crystal & symmetry & system & functional & remark & computed bandgap energy [eV] \\
\hline
ordered Mg0.75Zn0.25Te & Cm & - & HSEsol & - & 2.50 \\
Pd2RuHf3 & - & (110) slab, roughly 9 Å in thickness, outermost Pd sites occupied by Rh & HSE06 & - & 0.00 \\
MnTl2Br6 & Fm-3m & - & vdW-DF-cx & - & 0.33 \\
Cr2MnZnF8 & C2/m & (100) surface, 3.4 Å film & HISS & not the ground state & 0.68 \\